Q: What does rev-vdW-DF2 give for the reaction HfH(cyclo[CCHCHCHCH])Cp(NH)* → Hf(cyclo[CCHCHCHCH])Cp(NH)* + H* on Hf/N-terminated HfN(100) (remark: this method puts whole depositions too far uphill)?
A: The energy of reaction with all species adsorbed separately is 0.41 eV.

Task: estimate the ωB97M-V//ωB97X-D3(BJ) result for the gas-phase dissociative ionization e⁻ + Nb(tBu)F4 → Nb(tBu)F3⁺ + F + 2 e⁻ (remark: not checked against measurements).
Answer: thermochemical reaction threshold ΔE(0 K) 12.29 eV